Simulation summary

We ran r²SCAN+rVV10 on the (201) face of RbOCN (rubidium cyanate) (Pbcm, no. 57) and found that its surface energy γ is 0.3 J/m².
We ran r²SCAN+rVV10 on Nb3SbS6 (P63/mcm) and found that its formation energy is -1.1 eV per atom.